[PBEsol] tetragonal intermetallic WCo8 (I4/mmm), Zn dopant on a Co site (next to 10 Co and 2 W), 1 in 24: density of states within about 0.4 eV of the Fermi energy = 1.204 states/eV per atom, spin polarization around the Fermi energy = -41.78 %, total spin moment per cell = 24.76 μB, maximum atom-resolved spin moment = 1.335 μB
[HSE06] cobalt platinum oxide (CoPt2O6), (10-10)-oriented slab, about 13 Å thick (on the ordered crystal's own axes), with Se for the outermost O: calculated band gap = 0.00 eV
[PET-MAD-S 1.6 (machine-learned potential)] cubic intermetallic Cr3Ir (Pm-3n), Mo dopant on an Ir site, 1 in 8: ΔE_sub = 0.89 eV
[r2SCAN] monoclinic scandium iron silicide (Sc3FeSi3) (C2/m), Hf dopant on a Sc site (10-fold site), 1 in 18: ΔE_sub = -0.05 eV
[HSEsol+SOC] HfTi2O (Cmmm), (100) surface, 6.9 Å film (remark: doubtful: it includes the strain energy of another functional's geometry): surface formation energy = 2.23 J/m²
[r2SCAN] Cd2OS (P3m1), N substituting for O, 11.1% N: lattice constant a = 3.827 Å, lattice constant c = 6.437 Å, average of the 4 shortest interatomic distances from the doping site = 2.186 Å, change in cell volume per atom = -0.354 %
[r2SCAN+D3(BJ)] rhombohedral magnesium beryllium zinc sulfide (MgBe2Zn2S5) (R3m), (11-20)-oriented surface, 7.3 Å film: calculated band gap = 3.58 eV
[PBEsol] trigonal intermetallic Ti3IrRhIn3 (P3), Ru dopant on a Rh site, 1 in 6: density of states within about 0.4 eV of the Fermi energy = 0.587 states/eV per atom
[CHGNet 0.3.0 (machine-learned potential)] WMoTeS2Se, isolated sheet: mixing energy relative to isostructural WMoS3Se and WMoTe3Se sheets = 29.43 meV/atom
[HSE06] monoclinic hafnium titanium niobium nitride (HfTi4NbN6) (Pm), neutral missing N atom (next to 1 Nb and 5 Ti), 24-atom cell: density of states within about 0.4 eV of the Fermi energy = 0.329 states/eV per atom
[PBEsol] monoclinic strontium gallium germanide (Sr2Ga2Ge) (C2/m): cell volume per atom = 26.3 Å³/atom
[HISS+SOC] IrAsTe (P21/c), (001) surface, 12.4 Å film: ionization potential = 5.32 eV
[PBEsol] tetragonal intermetallic TiRhCoIn (I-4m2), neutral missing Rh atom, 32-atom cell: density of states within about 0.4 eV of the Fermi energy = 0.613 states/eV per atom, spin polarization around the Fermi energy = -0.02 %, total spin moment per cell = 0.507 μB, maximum atom-resolved spin moment = 0.964 μB
[PBEsol] K2NaInP2 (C2/c), neutral P interstitial, 24-atom cell: maximum host-atom displacement Δr_max = 1.087 Å
[PBEsol] M-carbon (C) (C2/m), neutral vacancy (site 3 of 4), 32-atom cell: total spin moment per cell = 2 μB, maximum atom-resolved spin moment = 0.256 μB
[r2SCAN] hexagonal lead cadmium selenide (PbCdSe2) (P63mc): lattice constant a = 4.246 Å, lattice constant c = 15.69 Å
[LDA] β-As2Te3 (R-3m), sheet, 2 layers: ionization potential = 4.87 eV
[AM05] Mg2C (Fm-3m), Te substituting for Mg, 1 in 32: calculated max. energy gap near EF = 0.424 eV, calculated energy gap between occupied and unoccupied states = 0.424 eV
[r2SCAN] MnCu2O5 (C2/m), neutral O vacancy (2-fold site), 32-atom cell: density of states within about 0.4 eV of the Fermi energy = 0.339 states/eV per atom, spin polarization around the Fermi energy = 20.19 %, total spin moment per cell = 5.26 μB
[LDA] (100) tetragonal intermetallic ZrTiAg surface (I4mm), 9.3 Å film: vacuum work function = 3.74 eV
[vdW-DF2] CrVO4-type AlPO4: calculated max. energy gap near EF = 5.436 eV, calculated energy gap between occupied and unoccupied states = 5.436 eV; vs experimental value: AlPO4 (phase not stated): optical gap 8.1 eV
[r2SCAN] hexagonal intermetallic Mg3Sc3Rh2 (P-62m), Hf dopant on a Sc site, 1 in 9: ΔE_sub = 0.24 eV
[PBEsol] monoclinic lutetium oxide (LuO2) (C2/m), (010)-oriented surface, 7.1 Å film: ionization potential = 4.34 eV
[r2SCAN] YCu2Zn (Pnma), (100) surface, 10.2 Å film: density of states within about 0.2 eV of the Fermi energy = 0.418 states/eV per atom